{"formula": "CrO6Sc3", "sg": "R-3", "xc": "r²SCAN+DMFT at 600 K with no U on the anions", "photon energy at which an insulator's DMFT absorption coefficient reaches 5 μm⁻¹ [eV]": 4.2, "solar-weighted absorptance of a 200 nm layer from dynamical mean-field theory [%]": 3.4, "DMFT absorption coefficient at 633 nm [per μm]": 0.0, "reflectivity at 633 nm (DMFT) [%]": 14, "E_g (paramagnetic, DMFT optics) [eV]": 2.6}
{"formula": "SeTe2Y2(0001) surface", "sg": "P-3m1", "xc": "r²SCAN+rVV10", "ionisation energy [eV]": 6.15}
{"formula": "Na3HgBi", "sg": "R3m", "xc": "r²SCAN+rVV10", "total magnetic moment per atom [μ_B/atom]": 0.00}
{"formula": "Li3Nb3TeO12", "sg": "R3", "xc": "r²SCAN", "ε_∞": 4.96, "minimum optical phonon frequency at q = 0 [cm-1]": 129, "wavenumber of the highest vibrational mode at the Brillouin zone center with TO–LO splitting [cm-1]": 915, "lowest IR-active phonon frequency [cm-1]": 129, "zero-frequency birefringence": 1.13}
{"formula": "La2B4O9", "sg": "P-1", "xc": "HSE", "calculated minimum direct band gap [eV]": 6.92, "calculated E_g (with SOC) [eV]": 6.91, "theoretical density [g/cm^3]": 5.00, "formation energy with respect to competing phases [meV per atom]": 5}
{"formula": "Sm3CuSi2", "sg": "Pnma", "xc": "r²SCAN", "volume [Å³ per atom]": 23.5}
{"formula": "ordered Cd0.5Zn0.5Sb", "sg": "P2_12_12_1", "xc": "r²SCAN+rVV10", "volume [Å³ per atom]": 26.4}
{"formula": "Sc4C3", "sg": "I-43d", "xc": "HSE", "calculated minimum direct band gap [eV]": 1.01}